Crystal & Space group & System & Method & Remark & VBM depth below vacuum [eV] & expt. \\
\hline
Be2ZnSe3 & Cc & (010) surface, 11.3 Å film & HSE06 & - & 6.4 & - \\
Zn$_{2}$Cd$_{3}$S$_{5}$ & C2 & (100) face, 13.4 Å film & r²SCAN & - & 6.3 & - \\
LaH$_{2}$Cl & - & V$_\text{Cl}^{0}$ in a sheet, 72-atom cell & HSE06 & doubtful & 4.6 & - \\
wurtzite CdTe & P63mc & (10-10) surface, 7.9 Å film & PBE0@PBE & - & 6.1 & CdTe (F-43m): ionisation energy = 5.8 eV \\
AlIn$_{4}$N$_{5}$ & I$\bar{4}$m2 & (100) face, 6.9 Å film & TASK & doubtful: the cells may differ in a second way, such as a distortion that only some of them made, so their differences needn't come from the stated change & 5.1 & - \\
Na$_{2}$KCsTe$_{2}$ & P$\bar{3}$m1 & (10$\bar{1}$0) face, 18.5 Å film & mBEEF & - & 4.4 & - \\
Si$_{4}$C$_{3}$Ge & Pmn2$_{1}$ & (100) face, 8.0 Å film & r2SCAN+D3(BJ) & - & 5.0 & - \\
BiBO$_{3}$ & P2$_{1}$/c & (001) face, 7.9 Å film & LDA & - & 6.1 & - \\
GeRhTe$_{3}$ & - & ultrathin sheet & HSE06 & - & 5.3 & - \\
TeO$_{3}$ & C2/m & ultrathin sheet, 1 layer & rVV10 & - & 9.3 & - \\
Cu$_{2}$CaGeSe$_{4}$ & I$\bar{4}$2m & (100) face, 9.1 Å film & PBEsol & - & 4.8 & - \\
Ga2Al3As4Sb & Imm2 & (010) surface, 6.1 Å film & HISS & - & 5.5 & - \\
Si$_{3}$C & P$\bar{6}$m2 & (11$\bar{2}$0) face, 8.5 Å film & HSE06 & - & 5.1 & - \\
InTl$_{4}$I$_{5}$ & - & (010) surface slab, about 10 Å thick, with Na for the outermost In & r²SCAN & - & 5.1 & - \\
orthorhombic inverse perovskite Sr$_{3}$SiO & - & (100) face, 3.5 Å film & PBEsol & - & 2.5 & - \\
MoTe2 & P63mc & sheet, 1 layer & HSE06 & - & 5.2 & MoTe2 (P63/mmc): ionisation energy = 4.9 eV ((0001) face, photoemission) \\